Compound	Space group	Case	Method	Remark	Result
tetragonal ordered PbZr0.5Ti0.5O3	P4/mmm, #123	-	SevenNet-l3i5 (machine-learned potential)	-	V/N 13.7 Å^3/atom
hexagonal C2 In1 Nb1	P6_3mc, #186	-	PBEsol	doubtful; without LO-TO splitting	highest Γ-point phonon frequency 807 cm^-1
orthorhombic K2 Mn1 O3	Cmcm, #63	-	PBE+U	-	net spin moment 0.00 Bohr magnetons per atom
Mg2ZnO3	P-3m1	-0.5% biaxial strain in the (11-20) plane	rigid-ion Morse (force field)	-	V/N 9.3 Å^3/atom
trigonal K1.5Na0.5CrO4	-	-	PBE	-	lowest zone-center optical phonon frequency (negative if imaginary) 29.11 cm^-1
monoclinic ordered Ge0.5Si2.5N4	Pm, #6	-	PBE	-	V/N 11.0 Å^3/atom
monoclinic Ag3 Au2 In2 Pd3	Pm, #6	ordered Pm structure with 67% unlike-atom pairs	PBEsol	-	V/N 17.0 Å^3/atom
orthorhombic O2 Pb1 Sn1	Cmc2_1, #36	+4.5% isotropic strain within the (001) plane	vdW-DF-C09	-	calculated E_g^dir 1.291 eV
Ce3ZrO8	C2/m	-	PBEsol	-	mass per unit volume 7.066 g/cm^3; average distance from each atom to its closest neighbor 2.253 Å; unit-cell parameter a 12.42 Å; b lattice parameter 3.772 Å; c-axis length 6.512 Å; conventional unit cell angle β 99.90 degrees
cubic Bi1 Br6 Cu1 K2	Fm-3m, #225	at 1 gigapascals	RPBE	without LO-TO splitting	highest Γ-point phonon frequency 181 cm^-1
tetragonal Na3 P1 S4	P-42_1c, #114	at 3 gigapascals	PBEsol	-	calculated E_gap 1.90 eV
CeTi2Sn2Sb	P4mm	on the lattice of CeTi2Ge2Sb	PBEsol	-	D(E) averaged from about 0.2 eV below to about 0.2 eV above E_F 1.756 states/eV per atom; spin polarisation in the vicinity of the Fermi level 36.67 %; largest local magnetic moment (spin contribution) 0.522 μB
hexagonal In2 P1 Sb1 Sr1	P6_3mc, #186	+1.5% [0001] uniaxial strain, lateral dimensions fixed	PBE0@PBE	doubtful: the step to a band edge, which was taken from another method's bands, may not hold here	calculated E_g^dir 0.584 eV
In4Ga3PAs6	R3m	-1.5% uniaxial strain along [0001]	r²SCAN	-	calculated E_g^dir 0.317 eV
zabuyelite (Li2CO3)	-	-2.25% isotropic strain within the (100) plane	PBE	doubtful	orientationally averaged effective hole mass (harmonic average) 5.292 m_e
LiAgNi2F6	Cmcm	-	PBE+U	-	net spin moment 0.00 Bohr magnetons per atom